Ca1 Pb1 S2 (space group R-3m, rhombohedral)
functional: MACE-MPA-0 (machine-learned potential)
formation energy: -1.33 eV per atom

Au1 Ca1 Cu1 Sr1 (space group Amm2, orthorhombic)
functional: PET-OMAD-S (machine-learned potential)
formation energy: -0.41 eV per atom

Ge1 S8 Sn3 (space group P1, triclinic)
functional: DFT (PBEsol)
formation energy: -0.26 eV per atom

In3 P3 S3 Tl2 (space group Pm, monoclinic)
functional: PET-OMAD-S+D3(BJ) (machine-learned potential)
formation energy: -0.16 eV per atom